Computed values

HSE06@PBE run on CuPt-ordered Ga₂PAs, at 0.5 GPa finished: computed direct gap Eg,dir = 1.825 eV [experiment: GaP0.5As0.5 (alloy, F-43m): smallest direct gap = 2.04 eV (polycrystal, 1e+17 carriers per cm³, 300 K, electroreflectance)]
HSEsol run on Mn₃Co₂PtNi₂ in Fmm2, +1.2% biaxial strain in the (001) plane finished: computed electronic band gap = 0.00 eV
HSEsol run on HfPd2In in P4/mmm, +1.5% uniaxial strain along [100] finished: computed electronic band gap = 0.00 eV [experiment: unstrained HfPd2In (Heusler, Fm-3m): band gap = 0 eV (a metal, no gap)]
DFT (r2SCAN) run on CrS in P6₃/mmc (remark: not the ground state) finished: total magnetic moment per atom = 1.99 μB/atom
DFT-PBEsol run on Mn₄Fe₈NiPt in C2 (remark: doubtful) finished: computed electronic band gap = 0.00 eV
DFT (r2SCAN) run on ZnS in P6₃mc, +2.25% uniaxial strain along [1-100], other dimensions held finished: computed electronic band gap = 2.58 eV [experiment: unstrained ZnS (phase not stated): band gap = 3.6 eV (300 K)]
r2SCAN+rVV10 run on perovskite YCrO₃, +0.8% uniaxial strain along [100] (remark: not the ground state) finished: total magnetic moment per atom = 0.60 μB/atom
DFT (LDA) run on Hf₂SnSe₆ in C2/m (remark: doubtful: it includes the strain energy of another functional's geometry) finished: ΔHf = -0.97 eV atom⁻¹